Calculated properties

With DFT (PBEsol), we obtain for Ca$_2$CoO$_3$ (Immm) (remark: without LO-TO splitting) a highest zone-center phonon frequency of 768 cm-1.
With PET-OMAD-S+D3(BJ) (machine-learned potential), we obtain for NiAs-type magnesium selenide (P6$_3$/mmc) (biaxial ε$_∥$ = -0.75%, (0001) plane) a mean lattice thermal conductivity at 300 K of 7.251 W/(m K), a lattice thermal conductivity across the c axis at 300 K of 6.399 W/(m K), a lattice thermal conductivity along the c axis at 300 K of 8.954 W/(m K) and a mean lattice thermal conductivity at 300 K with a single isotope of each element of 7.538 W/(m K).
Calculations on cadmium metaborate (CdB$_2$O$_4$) (Cccm) with hybrid DFT (HSE06) yield an elastic Debye temperature of 522.0 K.
Calculations on cobalt monoxide (CoO) (Cmc2$_1$) with SCAN+rVV10 yield a largest spin moment on one atom of 2.421 μB. In experiments on CoO (NaCl type), the ordered moment is 3.8 μB (for Co, low temperature, type 2 structure, moment 11.5 deg from [001], neutron diffraction).
Calculations on LuTiN2 (R-3m) with r2SCAN+SOC yield a formation energy of -1.94 eV/atom.
Calculations on In$_2$AlBAs$_4$ (Amm2) (at 4 GPa) with DFT (r2SCAN) yield a longest distance from B to its first shell of neighbours of 2.269 Å and a change in volume of -4.942 %.
With Stillinger-Weber (force field), we obtain for HgZn5S6 (C222) a shear modulus (Hill average) of 26.15 GPa, a Young's modulus (Hill average) of 71.16 GPa, a Poisson's ratio (Hill average) of 0.361, a longitudinal speed of sound in a polycrystal of 4.991 km/s, a transverse speed of sound in a polycrystal of 2.330 km/s and an elastic Debye temperature of 284.6 K.
Calculations on InAlTe$_3$ (Cmc2$_1$) with rVV10 (remark: doubtful: the gap is so narrow that the bands may be inverted) yield a hole mass (harmonic mean over directions) of 0.443 m_e.